Simulation summary

At the DFT-PBEsol level, NbSi2 (P3212) (remark: doubtful: the average over energy may be far from the value at the Fermi level itself, and can even change the other way) shows a density of states within about 0.4 eV of the Fermi level of 0.326 states/eV per atom.